Simulation summary

Within the Wannier-Mott model (on r2SCAN's masses and permittivity), K5LaBi4Te10 [No. 12] (remark: by the Wannier-Mott model) is found to have a computed Eb of the optical-gap exciton of 0.05 eV.
Cd2(OH)2ClF [No. 26] was studied in HSE06, where its computed energy band gap equals 4.12 eV.
KAlTe2 [I4/mcm] was studied in r2SCAN+rVV10, where its K0 equals 24 GPa.
Within r²SCAN, Zn4Mo4O15(O2) [Cm] is found to have a V/N of 12.9 Å³ per atom.
Within r2SCAN (on a learned potential's structures, which DFT didn't relax again where its forces were small, with any size correction from that potential's own relaxations), Y4Zr3O12 [No. 2] is found to have a diffusion barrier of interstitial copper along the most favourable path of 0.52 eV.
Se5S [No. 5] was studied in HSE06, where its computed direct band gap equals 1.83 eV and its computed E_gap with SO coupling equals 1.66 eV.
Within r2SCANh, CuCdAlS3 [No. 8] is found to have a net magnetization of 0.00 μB/atom.
AgAlSn2S4 [No. 14] was studied in r2SCAN+rVV10, where its K0 equals 40 GPa.
TiNb2B6 [No. 166] was studied in r²SCAN, where its K0 equals 270 GPa.
Within PET-OMat, by classical dynamics, LiCrSiO4 [P4122] (element: Li, temperature: 1000, vacancies: 4) (remark: perhaps an upper limit) is found to have a base-10 logarithm of the lithium tracer diffusivity D* (or its upper bound) at 1000 K and 4% vacancies on the Li sublattice, by MD using a universal MLIP of -5.96 cm²/s.
Li4Ca3Si2N6 [No. 15] was studied in HISS, where its computed Eg (HISS) equals 4.64 eV and its computed difference between the lowest direct and fundamental band gaps (E_dir − Eg) in HISS equals 0.00 eV.
Ba3LaHf2Zr2O12 [No. 148] was studied in r²SCAN, where its net magnetization equals 0.00 μB/atom.